Calculated properties

* the reaction RhCl(CO)2* + H* → Rh(CO)2* + HCl* on Rh(111) precovered with 6.0 H per nm², 1.01 nm² cell: rev-vdW-DF2 (remark: this method missed its lab check on clean surfaces' barriers; only an estimate, as no saddle converged) activation barrier from the separately adsorbed reactants 1.65 eV